Computed values

formula	symmetry	functional	remark	result
orthorhombic Co5Pt6Cu	Cmmm	r²SCAN	-	mean atoms-in-molecules (AIM) basin volume for Co 10.0 Å^3; mean atoms-in-molecules (AIM) basin volume for Pt 16.8 Å^3; mean atoms-in-molecules (AIM) basin volume for Cu 10.2 Å^3
Y2PdPt	Pmc21	r²SCAN	-	Fermi-level DOS projected onto Y 4d orbitals (per eV per Y atom) 0.80; Fermi-level DOS projected onto Pd 4d orbitals (per eV per Pd atom) 0.097; Fermi-level DOS projected onto Pt 5d orbitals (per eV per Pt atom) 0.12
Mg3Ag4Zn	I4/mmm	r²SCAN	-	L* 82; colour parameter a* 1; b* (CIELAB color) -12; C* (CIELAB color) 12
monoclinic Rb3LaCe2Te6	C2/m	r2SCAN+rVV10	-	me* along a 17 mₑ; effective electron mass in the b direction 17 mₑ
rhombohedral BaZrBi2	R-3m	r2SCAN+rVV10	-	reflection dip wavelength λ_dip 600 nm; reflectance at the dip minimum 35 %
monoclinic K2YBiTe4	P2/m	r2SCAN shifted to the HSE06 gap+SOC	-	n(589 nm) nearly ⊥ ab 3.21; b-axis refractive index at 589 nm 4.09; principal refractive index at 589 nm (7° from a) 4.23
YCu3Zn2	Cmmm	r²SCAN	-	EFG tensor eigenvalue Vzz for Y 4.57 ×10²¹ V/m²; asymmetry parameter η of the Y EFG tensor 0.23; EFG tensor eigenvalue Vzz for Zn 3.59 ×10²¹ V/m²; asymmetry parameter η of the Zn EFG tensor 0.36; Zn NQCC (absolute value) 10.6 MHz; highest nuclear quadrupole resonance frequency of zinc 3.10 MHz
rhombohedral CsPuTe2	R-3m	r2SCAN+rVV10	-	E_form -1.5 eV atom⁻¹
orthorhombic Ca2GaBiSb	Pmmn	HSE06	-	calculated energy gap 0.0 eV
tetragonal Cs2RbPa2O7	I4/mmm	r²SCAN	-	g(EF) 0.47 per eV per atom
Cu2GaBSe4	I-4	r2SCAN shifted to the HSE06 gap	-	real part of the refractive index at 589 nm with the electric field perpendicular to c 3.14; n (E ∥ c, λ = 589 nm) 3.22
triclinic C14H12BNO8	P-1	r2SCAN+rVV10 shifted to the HSE06 gap	-	zero-frequency electronic refractive index 1.74; ion-clamped dielectric constant 3.02; n(589 nm) 1.78; long-wavelength refractive-index anisotropy 0.316; birefringence Δn at 589 nm 0.346; V-number 24
trigonal Y2IrPd3In2	P3m1	r²SCAN	metallic, and in good metals electrons carry most of the heat	bulk/shear modulus ratio 3.11; longitudinal sound velocity vL 4.18 km s⁻¹; transverse elastic wave velocity vt 1.98 km s⁻¹; average speed of sound 2.23 km s⁻¹; T_Debye 244 K; minimum lattice thermal conductivity 0.61 W/m-K
trigonal KLiUBr6	P-31c	r2SCAN+U	-	volume per atom 35 Å^3/atom
tetragonal LiAgCu2Br4	I-42m	r2SCAN+rVV10	-	EFG tensor eigenvalue Vzz for Li -0.041 ×10²¹ V/m²; asymmetry parameter η of the Li EFG tensor 0.00; Li NQCC (absolute value) 0.040 MHz; highest nuclear quadrupole resonance frequency of lithium 0.020 MHz; EFG tensor eigenvalue Vzz for Ag -0.68 ×10²¹ V/m²; asymmetry parameter η of the Ag EFG tensor 0.00
rhombohedral Cu3Se8	R-3	r²SCAN	-	plasma energy 3.53 eV; square root of the mean-square Fermi velocity 3.56 ×10⁵ m/s; product of electrical resistivity ρ and carrier mean free path λ 15.1 ×10⁻¹⁶ Ω m²; plasma frequency along the direction where it is lowest 3.40 eV; ωp,max 3.59 eV; resistivity scaling figure of merit ρλ for the best axis 14.7 ×10⁻¹⁶ Ω m²